Computed values

Q: What does DFT (LDA) give for the (11-20) face of trigonal Ti2VCN2 (P3m1, No. 156) (5.9 Å film)?
A: The electron work function is 4.05 eV.

Q: What does RPBE give for the (11-20) face of hexagonal MoP (6.4 Å film)?
A: The electron work function is 4.40 eV.

Task: estimate the DFT (LDA) result for the (100) face of tetragonal LaSbTe (P4/nmm, No. 129) (6.6 Å film).
Answer: electron work function 4.48 eV

Task: estimate the DFT-PBE result for the (101) face of tetragonal AgAu (P4/mmm, No. 123) (14.1 Å film).
Answer: electron work function 4.88 eV

Q: What does AM05 give for the (110) face of tetragonal ScVMnCo (P4mm, No. 99) (4.1 Å film) (remark: doubtful)?
A: The electron work function is 3.02 eV.

Q: What does WC give for a (10-10) surface slab of TaN (about 8 Å thick)?
A: The electron work function is 3.99 eV.

Q: What does RPBE+D3 give for the (11-20) surface of Li4Mg2AuGa (R3m) (4.6 Å film)?
A: The electron work function is 3.23 eV.

Task: estimate the DFT-PBEsol result for the (010) face of monoclinic FeCu4Al5 (C2/m, No. 12) (4.0 Å film).
Answer: electron work function 4.60 eV

Task: estimate the MS2 result for the (111) face of L12 AuCu3 (Pm-3m, No. 221) (8.6 Å film).
Answer: electron work function 5.00 eV

Q: What does DFT (LDA) give for the (100) surface of PtNiGe2 (Pmn21) (7.1 Å film)?
A: The electron work function is 4.96 eV.

Q: What does DFT (r2SCAN) give for the (100) face of MnP-type WP (5.7 Å film)?
A: The electron work function is 5.10 eV.

Task: estimate the DFT (LDA) result for the (10-10) face of rhombohedral ordered Sc0.5In0.5N (R-3m, No. 166) (4.7 Å film).
Answer: electron work function 3.71 eV

Q: What does DFT-PBE give for a two-dimensional (2D) nanosheet of VCl3?
A: The electron work function is 5.75 eV.

Task: estimate the DFT (r2SCAN) result for the (100) face of tetragonal SrSnP (P4/nmm, No. 129) (8.6 Å film).
Answer: electron work function 3.29 eV

Q: What does DFT-PBE give for the (100) face of monoclinic ordered TiSi1.5Ge0.5 (C2, No. 5) (4.2 Å film)?
A: The electron work function is 4.23 eV.

Task: estimate the DFT-PBE result for the (100) face of orthorhombic PtPdGe2 (Pmn21, No. 31) (5.5 Å film).
Answer: electron work function 4.53 eV

Q: What does DFT (LDA) give for a two-dimensional (2D) nanosheet of monoclinic NbWMoS6 (Cm, No. 8) (1 layer)?
A: The electron work function is 6.06 eV.

Q: What does DFT (LDA) give for the (100) face of orthorhombic Ni3Sn (Pmmn, No. 59) (8.4 Å film)?
A: The electron work function is 4.87 eV.

Q: What does DFT-PBEsol give for the (100) face of tetragonal CaN2 (I4/mmm, No. 139) (10.6 Å film)?
A: The electron work function is 2.59 eV.

Q: What does DFT-PBEsol give for a (101) surface slab of RuNiSi4 (about 13 Å thick ({111} on the underlying cubic axes), with Al for the outermost Si)?
A: The electron work function is 4.33 eV.

Q: What does DFT-PBEsol give for the (0001) face of hexagonal Mo3TlTe3 (P63/m, No. 176) (4.6 Å film)?
A: The electron work function is 4.55 eV.

Task: estimate the rVV10 result for a two-dimensional (2D) nanosheet of tetragonal SnCuO2 (P4mm, No. 99) (3 layers) (remark: doubtful).
Answer: electron work function 5.43 eV

Q: What does DFT-PBEsol give for the (100) face of orthorhombic ordered PdGe0.5Si0.5 (Pmn21, No. 31) (6.9 Å film)?
A: The electron work function is 4.53 eV.

Task: estimate the RPBE result for a (111) film of AuBi2 (about 8 Å thick, with Sb for the outermost Bi).
Answer: electron work function 4.23 eV